{"compound": "amorphous In-Ga-Zn oxide (In:Ga:Zn = 4:2:3)", "system": "In atom (bonded to 5 O at 2.12 to 2.36 Å), defect-free, quenched sample 5", "method": "r²SCAN", "remark": "such values missed their lab check, which had only other elements; a learned potential made the glass", "quadrupole coupling C_Q of ¹¹⁵In [MHz]": 268, "field-gradient asymmetry η": 0.55}
{"compound": "amorphous In-Ga-Zn oxide (In:Ga:Zn = 2:1:1)", "system": "In atom (bonded to 5 O at 2.07 to 2.31 Å), defect-free, quenched sample 2", "method": "r²SCAN with semicore states", "remark": "such values missed their lab check, which had only other elements; a learned potential made the glass", "quadrupole coupling C_Q of ¹¹⁵In [MHz]": 226}
{"compound": "low-density a-InGaZnO₄ model with ρ = 5.24 g·cm⁻³", "system": "In atom (bonded to 5 O; to 6 O without the defect; 2.65 Å from the defect) at an O vacancy (charge +2; the missing O was bonded to 3 In and 1 Zn; nearest metals In at 2.4 Å, In at 2.6 Å, Zn at 2.8 Å, In at 3.2 Å and Zn at 3.3 Å)", "method": "r²SCAN", "remark": "such values missed their lab check, which had only other elements; a learned potential made the glass; includes a lasting rearrangement of the glass", "quadrupole coupling C_Q of ¹¹⁵In [MHz]": 329, "field-gradient asymmetry η": 0.58}
{"compound": "a-In-Zn-O (cation ratio In:Zn = 1:1)", "system": "In atom (bonded to 6 O at 2.12 to 2.34 Å) (the lower in coupling of 2 such), defect-free, quenched sample 4", "method": "LAK on r²SCAN geometries", "remark": "such values missed their lab check, which had only other elements; a learned potential made the glass", "quadrupole coupling C_Q of ¹¹⁵In [MHz]": 170}
{"compound": "In-Ga-Zn oxide (amorphous, 4:1:1 metal atomic ratio)", "system": "In atom (bonded to 5 O; 3.48 Å from the defect) at an O vacancy holding one H (charge +1; as H on metal; the missing O was bonded to 4 In; nearest metals In at 2.0 Å, In at 2.3 Å, In at 2.6 Å, In at 2.6 Å and In at 3.5 Å)", "method": "r²SCAN", "remark": "such values missed their lab check, which had only other elements; a learned potential made the glass", "quadrupole coupling C_Q of ¹¹⁵In [MHz]": 333, "field-gradient asymmetry η": 0.40}
{"compound": "In-Ga-Zn oxide (amorphous, 2:1:2 metal atomic ratio)", "system": "In atom (bonded to 5 O; 3.36 Å from the defect) at interstitial H (charge -1; as a hydroxyl; nearest metals Zn at 2.6 Å, In at 2.7 Å, In at 2.7 Å, Zn at 2.9 Å and In at 2.9 Å)", "method": "r²SCAN", "remark": "such values missed their lab check, which had only other elements; a learned potential made the glass; it may ionize in a larger cell; metals trap two of the electrons, and in HSE06 such forms are almost never as stable as charge +1", "quadrupole coupling C_Q of ¹¹⁵In [MHz]": 326, "field-gradient asymmetry η": 0.68}
{"compound": "In-Ga-Zn oxide (amorphous, 2:3:1 metal atomic ratio)", "system": "In atom (bonded to 5 O; 2.76 Å from the defect) at interstitial H (charge -1; as a hydroxyl; nearest metals Ga at 2.5 Å, Ga at 2.7 Å, In at 2.8 Å, In at 3.0 Å and Ga at 3.2 Å)", "method": "r²SCAN", "remark": "such values missed their lab check, which had only other elements; a learned potential made the glass; it may ionize in a larger cell; metals trap two of the electrons, and in HSE06 such forms are almost never as stable as charge +1; the sign means little, as η is near 1", "quadrupole coupling C_Q of ¹¹⁵In [MHz]": -96, "field-gradient asymmetry η": 0.92}
{"compound": "a-In-Ga-O (cation ratio In:Ga = 1:1)", "system": "In atom (bonded to 6 O; 2.82 Å from the defect) at interstitial H (charge -1; as a hydroxyl; nearest metals In at 2.6 Å, In at 2.7 Å, Ga at 2.8 Å, In at 2.8 Å and In at 3.0 Å)", "method": "r²SCAN", "remark": "such values missed their lab check, which had only other elements; a learned potential made the glass; the structure isn't a minimum in HSE06; metals trap two of the electrons, and in HSE06 such forms are almost never as stable as charge +1; includes a lasting rearrangement of the glass", "quadrupole coupling C_Q of ¹¹⁵In [MHz]": -155, "field-gradient asymmetry η": 0.29}
{"compound": "amorphous In₂O₃", "system": "In atom (bonded to 5 O at 2.04 to 2.42 Å), defect-free, quenched sample 2", "method": "LAK on r²SCAN geometries", "remark": "such values missed their lab check, which had only other elements; a learned potential made the glass", "quadrupole coupling C_Q of ¹¹⁵In [MHz]": 119}
{"compound": "In-Ga-Zn oxide (amorphous, 5:1:6 metal atomic ratio)", "system": "In atom (bonded to 6 O; 3.91 Å from the defect) at an O vacancy holding one H (charge +1; as H on metal; the missing O was bonded to 1 In and 3 Zn; nearest metals Zn at 1.8 Å, In at 2.1 Å, Zn at 2.4 Å, Zn at 2.4 Å and In at 3.6 Å)", "method": "HSE06 on r²SCAN geometries", "remark": "such values missed their lab check, which had only other elements; a learned potential made the glass", "quadrupole coupling C_Q of ¹¹⁵In [MHz]": 176}
{"compound": "In-Ga-Zn oxide (amorphous, 1:1:2 metal atomic ratio)", "system": "In atom (bonded to 5 O; 3.59 Å from the defect) at interstitial H (charge -1; as a hydroxyl; nearest metals Zn at 2.3 Å, Zn at 2.5 Å, Zn at 2.6 Å, In at 2.9 Å and Zn at 2.9 Å)", "method": "r²SCAN", "remark": "such values missed their lab check, which had only other elements; a learned potential made the glass; it may ionize in a larger cell; metals trap two of the electrons, and in HSE06 such forms are almost never as stable as charge +1; includes a lasting rearrangement of the glass", "quadrupole coupling C_Q of ¹¹⁵In [MHz]": 235, "field-gradient asymmetry η": 0.28}
{"compound": "In-Ga-Zn oxide (amorphous, 3:1:1 metal atomic ratio)", "system": "In atom (bonded to 6 O at 2.13 to 2.61 Å), defect-free, quenched sample 4", "method": "r²SCAN with semicore states", "remark": "such values missed their lab check, which had only other elements; a learned potential made the glass", "quadrupole coupling C_Q of ¹¹⁵In [MHz]": 249}